DFT results

Pt<sub>9</sub>NbZr<sub>2</sub> (space group No. 123), Zn<sub>Pt</sub> defect (site 2 of 4), 1 out of 18 by optPBE-vdW (remark: doubtful: it includes the strain energy of another functional's geometry) -> ΔE<sub>sub</sub> 1.67 eV
Ruddlesden–Popper Sr3Ti2O7 (space group I4/mmm), Bi substituting for Ti, 1 in 8 by AM05 (remark: doubtful: it includes the strain energy of another functional's geometry) -> ΔE<sub>sub</sub> 9.38 eV
Ba3FeNb2O9 (space group P-3m1), Mo substituting for Nb, 1 in 6 by r2SCAN (remark: doubtful) -> ΔE<sub>sub</sub> 2.63 eV
AlBa<sub>3</sub>O<sub>5</sub> (space group No. 140), Zn<sub>Al</sub> defect, 1 out of 8 by r2SCAN -> ΔE<sub>sub</sub> 6.30 eV
IrSF, Pb<sub>Ir</sub> defect in a sheet, 1 out of 12 by HSE06 (remark: doubtful: it includes the strain energy of another functional's geometry) -> ΔE<sub>sub</sub> 0.46 eV
W<sub>3</sub>Si<sub>5</sub>C<sub>8</sub> (space group No. 8), Al<sub>Si</sub> defect (site 5 of 5), 1 out of 10 by r2SCAN -> ΔE<sub>sub</sub> 0.04 eV
AgMgSr<sub>2</sub> (space group No. 225), Pb<sub>Mg</sub> defect, 1 out of 8 by r²SCAN+SOC -> ΔE<sub>sub</sub> -1.98 eV
HgZn6Te7 (space group P1), I substituting for Te (site 1 of 7), 1 in 14 by r2SCAN -> ΔE<sub>sub</sub> 0.90 eV
In<sub>3</sub>Au<sub>5</sub> (space group No. 63), Zn<sub>In</sub> defect (7-fold site), 1 out of 12 by PBEsol -> ΔE<sub>sub</sub> 0.19 eV
Co<sub>2</sub>LuGe<sub>2</sub> (space group No. 139), In<sub>Ge</sub> defect, 1 out of 10 by r2SCAN -> ΔE<sub>sub</sub> 1.74 eV
B20 CoSi (space group P213), Nb substituting for Co, 1 in 16 by HSE06 (remark: doubtful: it includes the strain energy of another functional's geometry) -> ΔE<sub>sub</sub> 2.38 eV
In2GaAs2Sb (space group I-4m2), Pb substituting for In, 1 in 10 by PBEsol -> ΔE<sub>sub</sub> 1.04 eV
Hf<sub>3</sub>Te<sub>2</sub> (space group No. 139), Na<sub>Hf</sub> defect (13-fold site), 1 out of 15 by r²SCAN+rVV10 -> ΔE<sub>sub</sub> 1.48 eV
GaPtIrMn (space group No. 119), Co<sub>Ir</sub> defect, 1 out of 8 by r2SCAN -> ΔE<sub>sub</sub> 0.88 eV
L12-ordered CuAu<sub>3</sub>, Hf<sub>Au</sub> defect, 1 out of 24 by PET-MAD-S 1.6 (machine-learned potential) -> ΔE<sub>sub</sub> -1.18 eV
Ag4Cl3Br (space group I-42m), Se substituting for Cl (site 2 of 2), 1 in 12 by PET-OMat-S (machine-learned potential) -> ΔE<sub>sub</sub> 1.52 eV